First-principles data

According to DFT (r2SCAN), La2VWN4 (Pmma) (periodic 2/2 multilayer) has a mean distance from V to its 4 nearest neighbours of 1.979 Å.